Crystal; Space group; Case; Theory; Remark; Result; experiment
Ta3AlC2; P63/mmc; (10-10) in-plane biaxial strain of +0.75%; optB88-vdW; -; density of states within about 0.4 eV of the Fermi level 0.203 states/eV per atom; -
MnTe2; Fd-3m; -; PBE+rVV10L; -; "density of states within about 0.4 eV of the Fermi level 0.534 states/eV per atom; spin polarisation near the Fermi level 6.49 %; largest spin moment on one atom 3.143 μB"; MnTe2 (pyrite, Pa-3): ordered moment 5 μB (for Mn)
Nb2TiWO8; Cm; +1.5% uniaxial strain along [001], other dimensions held; GGA-PBEsol; -; "density of states within about 0.4 eV of the Fermi level 0.350 states/eV per atom; uniaxial stress, positive in tension 3.935 GPa"; -
L10 PtMn; -; -; LDA; doubtful: the run may have ended in a false, metastable or unconverged electronic or spin state; "density of states within about 0.4 eV of the Fermi level 0.671 states/eV per atom; largest spin moment on one atom 3.298 μB"; ordered moment 4.3 μB (tetragonal, for Mn, 290 K)
Nb2ZrMoO8; Pmm2; -1.5% uniaxial deformation along [010]; r²SCAN+rVV10; -; density of states within about 0.4 eV of the Fermi level 0.818 states/eV per atom; -
FeRu; Pm-3m; +1% biaxial strain in the (001) plane; GGA-PBEsol; -; "density of states within about 0.4 eV of the Fermi level 0.950 states/eV per atom; largest spin moment on one atom 2.437 μB; energy relative to the unstrained cell -0.162 meV/atom; mean in-plane stress, positive in tension 0.201 GPa"; -
NbWMo2S8; Cm; under 6 GPa; LDA; doubtful; density of states within about 0.4 eV of the Fermi level 0.232 states/eV per atom; -
HfTi2TaN4; P3m1; +3.6% shear, axes [0001] and [1-100]; GGA-PBEsol; -; density of states within about 0.4 eV of the Fermi level 0.372 states/eV per atom; -
Fe3Co2Pt; Imma; biaxially strained by +1% in the (001) plane, cell otherwise fixed; GGA-PBE; -; "density of states within about 0.4 eV of the Fermi level 0.911 states/eV per atom; spin polarisation near the Fermi level -63.80 %; largest spin moment on one atom 2.846 μB; mean in-plane stress, positive in tension 4.013 GPa"; -
Nb5N6; P63/mcm; (10-10) in-plane biaxial strain of -1.5%; revPBE; -; density of states within about 0.4 eV of the Fermi level 0.283 states/eV per atom; -
Hf6C5; C2/m; -; rSCAN; -; density of states within about 0.4 eV of the Fermi level 0.212 states/eV per atom; -
Ta5RuN6; R3; under 6 GPa; r²SCAN+rVV10; -; density of states within about 0.4 eV of the Fermi level 0.355 states/eV per atom; -
HfTi2NbSi8; Amm2; -; LDA; -; density of states within about 0.4 eV of the Fermi level 0.342 states/eV per atom; -
Rh2NiAgAl12; I4/mmm; under 6 GPa; LDA; -; density of states within about 0.4 eV of the Fermi level 0.339 states/eV per atom; -
NbWCN; Fdd2; -; LDA; -; "density of states within about 0.4 eV of the Fermi level 0.138 states/eV per atom; energy relative to the Cm order 0.240 meV/atom"; -
TaWS4; P-3m1; -; LDA; -; density of states within about 0.4 eV of the Fermi level 0.306 states/eV per atom; -
Fe7CoNi6; P4/mmm; +2.4% uniaxial strain along [001]; LDA (VWN); -; "density of states within about 0.4 eV of the Fermi level 1.108 states/eV per atom; spin polarisation near the Fermi level -7.84 %; largest spin moment on one atom 2.419 μB"; -
PdAs; Cmc21; using the NiAs cell parameters; vdW-DF2; -; density of states within about 0.4 eV of the Fermi level 0.413 states/eV per atom; -
Mo6SbSe8; R-3; using the Mo6SbS8 cell parameters; GGA-PBE; -; density of states within about 0.4 eV of the Fermi level 0.354 states/eV per atom; -
SbB5N6; R32; using the AlB5N6 cell parameters; LDA; doubtful; density of states within about 0.4 eV of the Fermi level 0.382 states/eV per atom; -
Ti7NiSi8; Pm; -; LDA; -; density of states within about 0.4 eV of the Fermi level 0.594 states/eV per atom; -
Mo2CrN3; Cmc21; (001) in-plane biaxial strain of +2.4%; r²SCAN; -; "density of states within about 0.4 eV of the Fermi level 0.637 states/eV per atom; energy relative to the unstrained cell 18.57 meV/atom; mean in-plane stress, positive in tension 12.62 GPa"; -
hP12-WB2; P63/mmc; +1% biaxial strain in the (10-10) plane; GGA-PBE; -; "density of states within about 0.4 eV of the Fermi level 0.293 states/eV per atom; energy relative to the unstrained cell 4.100 meV/atom; mean in-plane stress, positive in tension 7.036 GPa"; -
Ge4S5Se2Te; Cm; using the Sn4S5Se2Te cell parameters; GGA-PBEsol; -; density of states within about 0.4 eV of the Fermi level 0.352 states/eV per atom; -
SbVSe4; P-6m2; FM ordering; SCAN; -; "density of states within about 0.4 eV of the Fermi level 0.380 states/eV per atom; spin polarisation near the Fermi level 20.01 %; largest spin moment on one atom 1.265 μB"; -
NaLi2Te3; P-62m; -; LDA; -; density of states within about 0.4 eV of the Fermi level 0.339 states/eV per atom; -
VFeNiSi; I-4m2; -; PW91; -; "density of states within about 0.4 eV of the Fermi level 0.999 states/eV per atom; largest spin moment on one atom 1.159 μB"; -
NbWMo2Si8; I-4m2; -; AM05; -; density of states within about 0.4 eV of the Fermi level 0.234 states/eV per atom; -
Ba3Mo2O7; I4/mmm; -; GGA-PBE; -; density of states within about 0.4 eV of the Fermi level 0.371 states/eV per atom; -
CoAl; R-3m; R-3m-ordered; optB88-vdW; -; "density of states within about 0.4 eV of the Fermi level 0.934 states/eV per atom; spin polarisation near the Fermi level -28.86 %; largest spin moment on one atom 0.637 μB"; -
HfNb2TiSi8; Amm2; -; GGA-PBEsol; -; density of states within about 0.4 eV of the Fermi level 0.412 states/eV per atom; -
HfZrNb2O8; Pm; on the lattice of HfZrTi2O8; GGA-PBE; -; density of states within about 0.4 eV of the Fermi level 0.436 states/eV per atom; -